Simulation summary

formula, case, theory, remark, "minimax barrier for long-range diffusion starting at the lowest-energy site, charge state +2 [eV]"
oxygen vacancy in amorphous InGaZnO4 (cooling rate 3 K/ps), "number of atoms: 168, sample index: 6", HSE06 (relaxed in HSE06), a learned potential made the glass; not checked against measurements, 1.49
oxygen vacancy (V_O) in amorphous indium gallium zinc oxide with In:Ga:Zn = 2:1:3, "number of atoms: 162, sample index: 4", DD-PBE0, a learned potential made the glass; not checked against measurements; corrected for the glass's own relaxation, 1.70
oxygen vacancy (V_O) in amorphous indium gallium zinc oxide with In:Ga:Zn = 3:1:1, "number of atoms: 168, sample index: 6", HISS, a learned potential made the glass; not checked against measurements, 1.95